Computed values

P2Se6Sn2 [No. 7] by r2SCAN+rVV10 → density 4.90 g/cm³, energy above competing phases 9 meV/atom, cohesive energy 3.32 eV/atom [lab value: P2Se6Sn2 (P21/c): density = 5.056 g/cm³ (single crystal, calculated from X-ray cell)]
BaSSe [No. 2] by r2SCAN+rVV10 → density 4.42 g/cm³, energy above competing phases 18 meV/atom, cohesive energy 4.33 eV/atom
Li2CaMgF6 [I41/acd] by r2SCAN → density 2.82 g/cm³, cohesive energy 4.86 eV/atom
LiBaIn2I5 [Cmc21] by r2SCAN+rVV10 → density 4.89 g/cm³, energy above competing phases 33 meV/atom, cohesive energy 3.00 eV/atom
H-phase AlNTi2 by r2SCAN → density 4.35 g/cm³, energy above competing phases -41 meV/atom, cohesive energy 5.73 eV/atom, states at Fermi level 0.46 per eV per atom [lab value: density = 4.3 g/cm³ (hexagonal H phase, calculated from lattice parameters)]
Al2CaZn [No. 63] by r2SCAN → density 3.36 g/cm³, energy above competing phases 75 meV/atom, states at Fermi level 0.34 per eV per atom
Pr4O4Se3 [Amm2] by r2SCAN → density 6.34 g/cm³, energy above competing phases -24 meV/atom [lab value: Pr4O4Se3 (phase not stated): density = 6.48 g/cm³ (X-ray density)]
B4O5S [No. 1] by r2SCAN+rVV10 → density 2.07 g/cm³, energy above competing phases 39 meV/atom, cohesive energy 6.45 eV/atom
rock salt HRb [No. 225] by r2SCAN+rVV10 → density 2.73 g/cm³, energy above competing phases -82 meV/atom, cohesive energy 1.86 eV/atom [lab value: density = 2.6 g/cm³ (rock salt, direct determination), cohesive energy = 1.8 eV per atom (298 K)]
LaTh2SbO4 [P4/mmm] by PBE → density 8.58 g/cm³, energy above competing phases 86 meV/atom, cohesive energy 7.14 eV/atom
Gd2HPt6 [No. 160] by r2SCAN → density 17.14 g/cm³, cohesive energy 5.84 eV/atom
RhTe [P63/mmc] by r2SCAN → density 9.58 g/cm³, cohesive energy 4.20 eV/atom, states at Fermi level 0.58 per eV per atom